Simulation summary

the reaction Mo(PhMe)2* → Mo(cyclo[C(CH2)CHCHCHCHCH])(PhMe)* + H* on Mo(110) precovered with 9.1 CO per nm², 1.75 nm² cell by RPBE//rev-vdW-DF2 (remark: any barrier to entering the layer is left out) -> transition-state energy relative to the gas-phase reactant 1.68 eV